{"compound": "near-interface Si vacancy at nitrided SiO2 on the polar faces of 4H-SiC", "system": "3.2 Å into the 4H-SiC from interface 1, the Si face, (0001), of 4H-SiC against nitrided SiO2, at a site bonded to 4 C", "method": "HISS", "remark": "one site in one model; a metastable level in HSE06; the same calculation in HSE06 missed its lab check", "thermodynamic charge-state transition energy (-1/-2) measured from the valence band top of 4H-SiC [eV]": 2.58}